DFT (LDA) run on indium gallium aluminum oxide (InGa₂AlO₆) (Cm, monoclinic), at 3 gigapascals (remark: doubtful) finished: hole mass (harmonic mean over directions) = 4.730 m_e
BLYP run on sodium lanthanum titanium oxide (NaLaTi₂O₆) (I4̄2m, tetragonal) (remark: doubtful) finished: hole mass (harmonic mean over directions) = 2.078 m_e
DFT (LDA) run on HfO₆SiSn (P2, monoclinic), +1.5% axial strain in the [010] direction (remark: doubtful) finished: hole mass (harmonic mean over directions) = 2.748 m_e
DFT (LDA) run on lithium beryllium arsenide (LiBeAs) (P4/nmm, tetragonal), +1% axial strain in the [100] direction finished: hole mass (harmonic mean over directions) = 0.286 m_e, energy relative to the unstrained cell = 0.639 meV/atom, uniaxial stress, positive in tension = 1.571 GPa
GLLB-SC run on AlAsIn₂P₂ (Imm2, orthorhombic), -3% axial strain in the [010] direction finished: hole mass (harmonic mean over directions) = 0.253 m_e
PW91 run on S₄Se₃Zn₇ (R3m, rhombohedral) finished: hole mass (harmonic mean over directions) = 0.369 m_e
DFT-PBE run on indium scandium aluminum nitride (In₂ScAlN₄) (Cm, monoclinic), ε = +2% along [100], all other strain components zero (remark: doubtful) finished: hole mass (harmonic mean over directions) = 1.469 m_e
DFT-PBE run on lead titanium tin oxide (PbTi₂SnO₆) (P4/mmm, tetragonal), at 4.5 gigapascals finished: hole mass (harmonic mean over directions) = 0.399 m_e
DFT-PBEsol run on LaYAl2O6 (Imm2) (remark: doubtful) finished: hole mass (harmonic mean over directions) = 1.031 m_e
DFT-PBE run on scandium indium aluminum nitride (Sc₂In₃AlN₆) (P2/m, monoclinic) (remark: doubtful) finished: hole mass (harmonic mean over directions) = 0.665 m_e
DFT (LDA) run on Al₃As₂Sb (Imm2, orthorhombic), [100]–[001] shear strain: +2.25% finished: hole mass (harmonic mean over directions) = 0.195 m_e
r²SCAN+rVV10 run on alpha-CsReO4 (I41/amd) (remark: doubtful) finished: hole mass (harmonic mean over directions) = 3.324 m_e
mBJ run on lanthanum yttrium oxide (LaYO₃) (C2/m, monoclinic), (001) in-plane biaxial strain of -2% finished: hole mass (harmonic mean over directions) = 2.304 m_e
DFT (r2SCAN) run on Sc2Al3B3N8 (Pm) finished: hole mass (harmonic mean over directions) = 1.365 m_e
rev-vdW-DF2 run on GaN₅O₁₄ (I4̄, tetragonal), at 4.5 gigapascals (remark: doubtful) finished: hole mass (harmonic mean over directions) = 5.285 m_e
DFT-PBE run on potassium lanthanum titanium oxide (KLaTi₂O₆) (P4/mmm, tetragonal), (001) in-plane biaxial strain of -2.4% (remark: doubtful) finished: hole mass (harmonic mean over directions) = 1.148 m_e
vdW-DF-C09 run on barium zirconium lead oxide (Ba₂ZrPbO₆) (P4/mmm, tetragonal) (remark: doubtful) finished: hole mass (harmonic mean over directions) = 1.176 m_e
GLLB-SC run on ordered Cd₀.₂₅Zn₀.₇₅S (P3m1, trigonal) finished: hole mass (harmonic mean over directions) = 0.570 m_e
DFT-PBEsol run on cesium lead iodide (CsPbI₃) (I4/mcm, tetragonal), +2.4% axial strain in the [100] direction finished: hole mass (harmonic mean over directions) = 0.185 m_e, energy relative to the unstrained cell = 0.802 meV/atom, uniaxial stress, positive in tension = 0.236 GPa
DFT-PBE run on HfZrO4 (Pc), at 5 GPa (remark: doubtful) finished: hole mass (harmonic mean over directions) = 2.615 m_e
SCAN run on lead zinc telluride (PbZnTe₂) (P4̄m2, tetragonal) finished: hole mass (harmonic mean over directions) = 0.395 m_e
DFT (r2SCAN) run on BaSrZr2O6 (Pmm2), -1.5% uniaxial strain along [010], other dimensions held (remark: doubtful) finished: hole mass (harmonic mean over directions) = 1.361 m_e
DFT (LDA) run on B₇GaN₈ (Imm2, orthorhombic), at 1.5 gigapascals finished: hole mass (harmonic mean over directions) = 0.800 m_e
vdW-DF-cx run on C₂CaK₂O₆ (R3̄m, rhombohedral) finished: hole mass (harmonic mean over directions) = 2.226 m_e
DFT-PBEsol run on potassium cadmium arsenide (K₄CdAs₂) (R3̄m, rhombohedral), fixed K₄ZnAs₂ cell finished: hole mass (harmonic mean over directions) = 1.713 m_e
DFT-PBEsol run on WSe2, sheet, +1% biaxial strain in its plane finished: hole mass (harmonic mean over directions) = 0.431 m_e, energy relative to the unstrained cell = 2.816 meV/atom, mean in-plane stress, positive in tension = 1.474 N/m
DFT (r2SCAN) run on ClO₄Tl (F4̄3m, cubic), under biaxial strain of +2.25% in the (110) plane, other dimensions fixed (remark: doubtful) finished: hole mass (harmonic mean over directions) = 3.721 m_e
DFT-PBEsol run on Ge₅Si₇ (Cm, monoclinic), (001) in-plane biaxial strain of +0.5% finished: hole mass (harmonic mean over directions) = 0.165 m_e
r²SCAN+rVV10 run on lead bismuth selenide (Pb₇Bi₄Se₁₃) (C2/m, monoclinic), -1% axial strain in the [100] direction finished: hole mass (harmonic mean over directions) = 0.592 m_e
DFT-PBEsol run on gallium aluminum nitride (Ga₂AlN₃) (P6₃mc, hexagonal), [0001]–[112̄0] shear strain: +2.25% finished: hole mass (harmonic mean over directions) = 0.557 m_e, energy relative to the unstrained cell = 1.675 meV/atom, shear stress = 2.154 GPa
PBE+D3(BJ) run on lead cadmium iodide (PbCdI₄) (P3m1, trigonal) finished: hole mass (harmonic mean over directions) = 1.011 m_e
GFN1-xTB (tight binding) run on 15R-CSi (R3m, rhombohedral), (0001) in-plane biaxial strain of +1.5% finished: hole mass (harmonic mean over directions) = 0.878 m_e, energy relative to the unstrained cell = 7.546 meV/atom, mean in-plane stress, positive in tension = 6.986 GPa; vs expt.: unstrained CSi (α, P63mc): hole mass = 1 m_e (weighted average)